DFT results

| crystal | symmetry | case | theory | remark | result |
|---|---|---|---|---|---|
| monoclinic HfO2 | P21/c | Ca on Hf's site next to F on O's site, in its lowest form at each charge | DFT (r2SCAN) | not checked against measurements | relaxation volume (charge -1, Fermi level at the valence band top) 8.3 Å³; relaxation volume (charge -1, Fermi level at the conduction band bottom) 7.4 Å³; slope of the formation energy with tensile biaxial strain in the (001) plane (charge -1, Fermi level at the valence band top) -141 meV/%; slope of the formation energy with tensile strain under uniaxial stress along [100] (charge -1, Fermi level at the valence band top) -93 meV/% |
| 4H-silicon carbide | - | complex of carbon on the silicon site and a vanadium-on-silicon substitution, ground-state configuration in each charge state | hybrid DFT (HSE06) | not checked against measurements | relaxation volume (charge +1, Fermi level at the valence band top) -8.3 Å³; relaxation volume (charge +1, Fermi level at the conduction band bottom) -7.9 Å³; slope of the formation energy with tensile biaxial strain in the (001) plane (charge +1, Fermi level at the valence band top) 196 meV/%; slope of the formation energy with tensile strain under uniaxial stress along [100] (charge +1, Fermi level at the valence band top) 77 meV/% |
| ZB gallium arsenide | - | copper–tin defect pair (Cu_Ga–Sn_Ga), ground-state configuration in each charge state | hybrid DFT (HSE06) | - | relaxation volume (charge 0) 6.1 Å³; slope of the formation energy with tensile biaxial strain in the (001) plane (charge 0, minimum over orientations) -67 meV/%; slope of the formation energy with tensile biaxial strain in the (001) plane (charge 0, maximum over orientations) -2 meV/%; slope of the formation energy with tensile strain under uniaxial stress along [110] (charge 0, minimum over orientations) -40 meV/%; slope of the formation energy with tensile strain under uniaxial stress along [110] (charge 0, maximum over orientations) 27 meV/% |
| wurtzite aluminum nitride | #186 | scandium–yttrium defect pair (Sc_Al–Y_Al), ground-state configuration in each charge state | hybrid DFT (HSE06) | the pair may not be bound; not checked against measurements | relaxation volume (charge +1, Fermi level at the valence band top) 19.0 Å³; relaxation volume (charge +1, Fermi level at the conduction band bottom) 26.0 Å³; slope of the formation energy with tensile biaxial strain in the (001) plane (charge +1, Fermi level at the valence band top) -386 meV/%; slope of the formation energy with tensile strain under uniaxial stress along [100] (charge +1, Fermi level at the valence band top, minimum over orientations) -146 meV/%; slope of the formation energy with tensile strain under uniaxial stress along [100] (charge +1, Fermi level at the valence band top, maximum over orientations) -126 meV/% |
| wurtzite GaN | P63mc | Mg on Ga's site next to Mn on Ga's site, in its lowest form at each charge | DD-r²SCAN | not checked against measurements | relaxation volume (charge +1, Fermi level at the valence band top) 1.6 Å³; relaxation volume (charge +1, Fermi level at the conduction band bottom) 7.6 Å³; slope of the formation energy with tensile biaxial strain in the (001) plane (charge +1, Fermi level at the valence band top) -76 meV/%; slope of the formation energy with tensile strain under uniaxial stress along [100] (charge +1, Fermi level at the valence band top) -25 meV/% |
| baddeleyite (zirconia) | - | carbon–gallium defect pair (C_O–Ga_Zr), ground-state configuration in each charge state | DD-r²SCAN | not checked against measurements | relaxation volume (charge +2, Fermi level at the valence band top) 0.7 Å³; relaxation volume (charge +2, Fermi level at the conduction band bottom) 1.4 Å³ |
| corundum (alumina) | - | lanthanum–zinc defect pair (La_Al–Zn_Al), ground-state configuration in each charge state | DFT (r2SCAN) | not checked against measurements | relaxation volume (charge -1, Fermi level at the valence band top) 23.0 Å³; relaxation volume (charge -1, Fermi level at the conduction band bottom) 15.1 Å³; slope of the formation energy with tensile biaxial strain in the (001) plane (charge -1, Fermi level at the valence band top) -845 meV/%; slope of the formation energy with tensile strain under uniaxial stress along [100] (charge -1, Fermi level at the valence band top, minimum over orientations) -327 meV/%; slope of the formation energy with tensile strain under uniaxial stress along [100] (charge -1, Fermi level at the valence band top, maximum over orientations) -276 meV/% |